Simulation summary

We ran DFT-HSE06 on missing Al atom near the interface of an Al<sub>2</sub>O<sub>3</sub> film on Al<sub>0.25</sub>Ga<sub>0.75</sub>N(0001) (in Al<sub>0.25</sub>Ga<sub>0.75</sub>N, 6.0 Å from interface 1 (Al<sub>0.25</sub>Ga<sub>0.75</sub>N (0001), Ga face, against Al<sub>2</sub>O<sub>3</sub>), 4 N neighbours) (remark: one site in one model; shallow levels aren't counted; the defect moves or rebonds away from this site) and found that its lowest-energy charge state with the Fermi level at the Al<sub>0.25</sub>Ga<sub>0.75</sub>N valence band edge is 4 e and its lowest-energy charge state with the Fermi level at the Al<sub>0.25</sub>Ga<sub>0.75</sub>N CBM is -3 e.

We ran DFT-r2SCAN on substitutional Al on the Si site near the interface of Si<sub>3</sub>N<sub>4</sub> on the polar faces of Al<sub>0.25</sub>Ga<sub>0.75</sub>N (d = 2.6 Å into a-Si<sub>3</sub>N<sub>4</sub> from the metal-polar (0001) Al<sub>0.25</sub>Ga<sub>0.75</sub>N interface (#1), 4 N nearest neighbours) (remark: one site in one model; shallow levels aren't counted; the defect moves or rebonds away from this site; a charge that is stable in HSE06 wasn't tried in r2SCAN) and found that its lowest-energy charge state with the Fermi level at the Al<sub>0.25</sub>Ga<sub>0.75</sub>N valence band edge is 0.00 e and its lowest-energy charge state with the Fermi level at the Al<sub>0.25</sub>Ga<sub>0.75</sub>N CBM is -1 e.

We ran TASK on a •N≡Ga2Al dangling bond with an added F, near the interface of SiO<sub>2</sub> on polar-face Al<sub>0.25</sub>Ga<sub>0.75</sub>N (1.1 Å from the SiO<sub>2</sub>/N-face Al<sub>0.25</sub>Ga<sub>0.75</sub>N(000-1) interface (interface 2), on the Al<sub>0.25</sub>Ga<sub>0.75</sub>N side) (remark: one site in one model; shallow levels aren't counted; a lower structure may be missing; the passivant doesn't stay bonded at the defect; the defect moves or rebonds away from this site) and found that its lowest-energy charge state with the Fermi level at the Al<sub>0.25</sub>Ga<sub>0.75</sub>N valence band edge is 0.00 e and its lowest-energy charge state with the Fermi level at the Al<sub>0.25</sub>Ga<sub>0.75</sub>N CBM is -2 e.